Computed values

crystal, space group, system, functional, density of electronic states g(E) within roughly 0.4 eV on either side of the Fermi level [states/eV per atom]
BiIn₁₀Au₄, #2, "neutral Bi antisite on the Au site (Bi_Au) (site 2 of 2), 30-atom host supercell", LDA, 0.377